{"formula": "Ti2V4Ge3C3", "sg": "C2/c, No. 15", "xc": "r²SCAN", "states at the Fermi level per eV per atom of its element (Ti 3d)": 0.69, "states at the Fermi level per eV per atom of its element (V 3d)": 1.10, "states at the Fermi level per eV per atom of its element (Ge 4s)": 0.026, "states at the Fermi level per eV per atom of its element (Ge 4p)": 0.19, "states at the Fermi level per eV per atom of its element (C 2p)": 0.059}
{"formula": "LaIrPdP2", "sg": "P4/nmm, No. 129", "xc": "r²SCAN", "states at the Fermi level per eV per atom of its element (La 5d)": 0.31, "states at the Fermi level per eV per atom of its element (La 4f)": 0.084, "states at the Fermi level per eV per atom of its element (Ir 5d)": 0.26, "states at the Fermi level per eV per atom of its element (Pd 4d)": 0.32, "states at the Fermi level per eV per atom of its element (P 3p)": 0.27}